First-principles data

1. cubic boron nitride, Al_B-V_B associate, in the lowest form on its migration path: r2SCAN (remark: a rival form or path lies close; not checked against measurements) charge-state -3 relaxation volume, Fermi level pinned to the valence band edge 11.9 Å³, defect relaxation volume in charge state -3 at E_F = E_CBM 10.3 Å³
2. chlorinated monoclinic HfO2(-111), with 9.2 Cl per nm², reaction Hf* + 4 Cl* + iPrOH(g) → Hf vacancy + HfCl3(OiPr)(g) + HCl(g) at a top Hf atom (originally bonded to 4 O and 3 Cl), 1.31 nm² cell: RPBE//r2SCAN+rVV10 (remark: r2SCAN+rVV10 missed its lab check on which materials etch; includes the strain of a crowded layer; may include a rearrangement of the surface) overall ΔE per removed atom -2.37 eV
3. hydroxylated m-ZrO2(-111) (4.5 bridging OH nm⁻²), reaction O-Zr(NEtMe)3* + H2O → O-Zr(NEtMe)2(OH)* + HNEtMe (co-reactant's ligand exchange; following O-H* + Zr(NEtMe)4 → O-Zr(NEtMe)3* + HNEtMe; the grafted Zr is bonded to two O of the surface), 1.33 nm² cell: ωB97M-V//r2SCAN+rVV10 (remark: r2SCAN+rVV10 missed its lab check on barriers; the barrier may be largely the molecule's release from another site) forward reaction barrier from the adsorbed state 1.12 eV, transition state energy with respect to the isolated reactants -0.10 eV, reverse barrier height with respect to the products in their adsorbed state 0.79 eV
4. c-diindium trioxide, F_O-N_O associate, charge +1, spin 1/2, about C1 symmetry, nucleus: In with 5 O at 2.17 to 2.21 Å and 1 N at 2.21 Å, 2.21 Å from the atom with the most spin: DD-PBE0 on HSE06 geometries (remark: the isotropic part lacks core polarization) ¹¹⁵In isotropic hyperfine constant -152 MHz, b(¹¹⁵In) (A∥ = a + 2b) -2.29 MHz